{"compound": "ZrRuB4", "space_group": "Pbam", "method": "r2SCAN", "optical dielectric constant (real part, 633 nm)": 4.3, "optical dielectric constant (imaginary part, 633 nm)": 20}
{"compound": "Nb₄WMo₅", "space_group": "P4/mmm, No. 123", "method": "r2SCAN", "optical dielectric constant (real part, 633 nm)": -3.4, "optical dielectric constant (imaginary part, 633 nm)": 22}
{"compound": "Sr2LaCu6", "space_group": "P6/mmm", "method": "r2SCAN", "optical dielectric constant (real part, 633 nm)": -7.7, "optical dielectric constant (imaginary part, 633 nm)": 11}
{"compound": "Ba₂Pt₄Zn₃In", "space_group": "P4̄m2, No. 115", "method": "r2SCAN", "optical dielectric constant (real part, 633 nm)": -8.0, "optical dielectric constant (imaginary part, 633 nm)": 15}
{"compound": "BaAgAu2In", "space_group": "I-4m2", "method": "r2SCAN", "optical dielectric constant (real part, 633 nm)": -12, "optical dielectric constant (imaginary part, 633 nm)": 12}
{"compound": "Ta₂NbMo", "space_group": "Fm3̄m, No. 225", "method": "r2SCAN", "optical dielectric constant (real part, 633 nm)": -2.3, "optical dielectric constant (imaginary part, 633 nm)": 16}
{"compound": "HgIn₃F₃", "space_group": "P2₁/m, No. 11", "method": "r2SCAN+rVV10", "optical dielectric constant (real part, 633 nm)": 7.7, "optical dielectric constant (imaginary part, 633 nm)": 8.8}
{"compound": "HfZrCuSi₄", "space_group": "Cmcm, No. 63", "method": "r2SCAN", "optical dielectric constant (real part, 633 nm)": 6.2, "optical dielectric constant (imaginary part, 633 nm)": 24}